First-principles data

| formula | method | molar reaction entropy Δ_rS at T = 298 K and p = 1 bar [J/(mol K)] | zero-point energy difference (products minus reactants) [kJ mol⁻¹] |
|---|---|---|---|
| gas-phase ligand exchange via proton transfer HfI4 + CH3CH(CH3)OH → Hf(CH3CH(CH3)O)I3 + HI | ωB97X-D3(BJ) | -0.7 | -13.1 |
| gas-phase ligand exchange MoHCp(CO)3 + AlCl3 → MoHCl(CO)3 + AlCpCl2 | ωB97X-D3(BJ) | 40.7 | -2.5 |
| reaction of Rh(CH2CHCH2)(CO)2 with HBr to form RhBr(CO)2 and CH3CHCH2 in the gas phase | ωB97X-D3(BJ) | 44.1 | 9.5 |
| the gas-phase abstraction BBr3 + GeH3 → BBr2 + GeH3Br | ωB97X-D3(BJ) | 15.1 | 4.5 |
| the gas-phase ligand exchange HfI4 + In(CH3)3 → Hf(CH3)I3 + In(CH3)2I | ωB97X-D3(BJ) | 14.7 | -0.3 |
| reaction of TiF4 with HBr to form TiBrF3 and HF in the gas phase | ωB97X-D3(BJ) | 8.9 | 5.1 |
| the gas-phase protolysis MoH3Cl2 + H2 → MoH4Cl + HCl | ωB97X-D3(BJ) | 24.5 | 4.7 |
| gas-phase ligand-exchange reaction GaH2(C2H5) + AlH3 → GaH3 + AlH2(C2H5) | ωB97X-D3(BJ) | 2.2 | 0.1 |